First-principles data

[SevenNet-0 (machine-learned potential)] tetragonal RuMoTi₂ [#123]: energy of formation = -0.59 eV per atom
[HSE06] hexagonal Cu₂Ni₃Y [#191], +1.5% (0001) biaxial strain, out-of-plane dimension fixed: calculated band gap = 0.00 eV
[r²SCAN+rVV10] rhombohedral Zn₂Be₃O₅ [#160]: energy of formation = -2.32 eV per atom
[PBEsol] rhombohedral Ga₇As₄Sb₃ [#160] (remark: without LO-TO splitting): top optical phonon = 253 cm⁻¹